Task: estimate the HSE06 result for KNaBeGeCl₆ (R3, no. 146).
Answer: formation energy referenced to the R3 phases of K₂BeGeCl₆ and Na₂BeGeCl₆ 5.692 meV per atom